Simulation summary

α-quartz SiO2(0001) with 9.7 geminal silanols per nm², then modified (added HCl: 4.2 per nm²), recoil ejection of HCl from the surface, kick along the outward normal to the group HCl as a whole, which has no covalent bonds to the surface and whose H lies 0.93 Å below the highest atom, 1.44 nm² cell at 0 K
functional: r2SCAN molecular dynamics
remark: not checked against measurements; may be off, as the trajectory didn't conserve energy well
estimated outward kinetic energy of the ejected HCl after a recoil of 0.381 eV: 0.02 eV